Mo2STe3 (P-6m2), P3m1 order with 12% unlike pairs by PBE0 (remark: doubtful: it includes the strain energy of another functional's geometry) -> configurational energy relative to the ordered P3m1 structure containing 22% unlike pairs 11.86 meV/atom